* intermetallic BaSr3Sn2 (space group Pmc21): r²SCAN average ion-clamped dielectric constant 13.92
* CsGaHO10P3 (space group C2): r²SCAN average ion-clamped dielectric constant 2.41
* barium silver antimonide BaAgSb (space group P-6m2): r²SCAN+rVV10 and r²SCAN average ion-clamped dielectric constant 12.43
* Ga4Sb3As (space group I-42m): r²SCAN+rVV10 and r²SCAN average ion-clamped dielectric constant 14.54; vs experiment: GaAs0.25Sb0.75 (alloy): electronic permittivity = 12.1 (film, 77 K, spectral thermal emittance)
* copper indium aluminum selenide Cu2InAlSe4 (space group I-42m): r²SCAN average ion-clamped dielectric constant 8.74
* rubidium zinc phosphide RbZn4P3 (space group P4/mmm): r²SCAN average ion-clamped dielectric constant 8.50
* CdCu2S2SiTe2 (space group Fmm2): r²SCAN average ion-clamped dielectric constant 8.75
* BaCaGeS4 (space group P21/m): r²SCAN+rVV10 and r²SCAN average ion-clamped dielectric constant 4.76
* TeSe2O6 (space group R3): r²SCAN+rVV10 and r²SCAN average ion-clamped dielectric constant 4.92
* barium tantalum oxide Ba5Ta2O10 (space group Cmc21): r²SCAN average ion-clamped dielectric constant 3.94
* Cd2OS (space group Cm): r²SCAN average ion-clamped dielectric constant 6.16
* BCuHg2S4 (space group I-4): r²SCAN average ion-clamped dielectric constant 10.06
* Ag2AsCuS4 (space group I-4): r²SCAN average ion-clamped dielectric constant 9.96
* Ba3GeO5 (space group R3m): r²SCAN average ion-clamped dielectric constant 3.37
* orthorhombic Bi4O12Ti3 (space group Aea2): r²SCAN average ion-clamped dielectric constant 6.23
* P2Pd3S8 (space group P-3m1): r²SCAN average ion-clamped dielectric constant 6.40, average total dielectric constant (electronic + ionic) 7.3, mean polar phonon frequency 46 meV, mean phonon frequency 33 meV
* Ba4Zr3TiO12 (space group I4mm): r²SCAN average ion-clamped dielectric constant 4.77
* Cd2STe (space group R3m): r²SCAN+rVV10 and r²SCAN average ion-clamped dielectric constant 6.88
* mercury zinc telluride HgZnTe2 (space group Pmn21): r²SCAN+rVV10 and r²SCAN average ion-clamped dielectric constant 10.44
* strontium lutetium oxide Sr3Lu4O9 (space group R32): r²SCAN average ion-clamped dielectric constant 3.75
* bismuth telluride Bi2Te3 (space group Fmm2): r²SCAN+rVV10 and r²SCAN average ion-clamped dielectric constant 18.07; vs experiment: Bi2Te3 (R-3m): electronic permittivity = 50 (along c)
* WTeSe (space group P-6m2): r²SCAN+rVV10 and r²SCAN average ion-clamped dielectric constant 13.53
* BiSb3Te6 (space group R3m): r²SCAN+rVV10 and r²SCAN average ion-clamped dielectric constant 33.29
* barium indium aluminum oxide Ba2InAlO5 (space group P63/mmc): r²SCAN average ion-clamped dielectric constant 3.53